First-principles data

| Compound | Symmetry | System | Method | Substitution energy [eV] |
|---|---|---|---|---|
| Y$_5$Ge$_3$O | P6$_3$/mcm, No. 193 | Lu$_\text{Y}$ (8-fold site), 1 in 20 | GGA-PBEsol | 0.03 |
| Ag$_2$ZnSnS$_3$Te | P1, No. 1 | P$_\text{S}$ (site 2 of 2), 1 in 15 | SevenNet-l3i5 (machine-learned potential) | 1.11 |
| SrAgO$_2$ | C2/m, No. 12 | Hg$_\text{Ag}$ (10-fold site), 1 in 6 | GGA-PBEsol | -0.05 |
| SrMgAlSn$_2$ | I$\bar{4}$m2, No. 119 | Sb$_\text{Sn}$, 1 in 10 | HSE06 hybrid DFT | -0.46 |